Calculated properties

Formula; Symmetry; Case; Functional; Remark; Result
diopside (CaMgSi2O6); C2/c; -; DFT-PBEsol; -; hole mass (harmonic mean over directions) 2.073 m_e
Mg2Cd3Hg3S8; P222, no. 16; -; DFT-PBE; -; hole mass (harmonic mean over directions) 0.299 m_e
AsFeO3; R3m, no. 160; shear strain of +6.75% between the [1-100] and [0001] directions; DFT (LDA); -; "hole mass (harmonic mean over directions) 1.322 m_e; largest spin moment on one atom 3.907 μB"
tetragonal KSbF6; P42/mcm, no. 132; at p = 2.5 GPa; revTPSS; -; hole mass (harmonic mean over directions) 5.385 m_e
CsBiF4; R-3m, no. 166; -; DFT-r2SCAN; -; hole mass (harmonic mean over directions) 1.911 m_e
α-quartz SiO2; P3121; -1.5% biaxial strain in the (0001) plane; PBE+D3(BJ); doubtful; hole mass (harmonic mean over directions) 3.387 m_e
SnPTe3; P21/c; -; PW91; -; hole mass (harmonic mean over directions) 1.215 m_e
Cd3ZnS2Se2; R3m; -3% biaxial strain in the (11-20) plane; DFT-PBEsol; -; "hole mass (harmonic mean over directions) 0.235 m_e; energy relative to the unstrained cell 13.13 meV/atom; mean in-plane stress, positive in tension -2.619 GPa"
Na2TaNbO6; R3, no. 146; -; DFT-PBEsol; doubtful; hole mass (harmonic mean over directions) 4.870 m_e
Si3GeO8; C2, no. 5; -; SCAN; -; hole mass (harmonic mean over directions) 2.376 m_e
Ga4SeS3; P-3m1, no. 164; P-3m1 atomic arrangement with 17% mixed pairs; GLLB-SC; -; hole mass (harmonic mean over directions) 0.434 m_e
Zr4HfO10; Immm; -; r²SCAN+D3(BJ)-ATM; doubtful; hole mass (harmonic mean over directions) 0.713 m_e